First-principles data

HSE06+D3 predicts that zinc-blende GaP (F-43m) has a static dielectric constant of 11. Measurements on GaP (F-43m) find a static permittivity of 11.1 (zincblende, 300 K).
HSE06 gives ScAl₇N₈ (No. 8) a static dielectric constant of 9.
r²SCAN, with HSE06's ε∞ predicts that Cu₆Cr₃RhMo₄O₂₄ (No. 148) has a static dielectric constant of 30.
r²SCAN+rVV10 predicts that CaCdSiS₄ (No. 40) has a static dielectric constant of 12.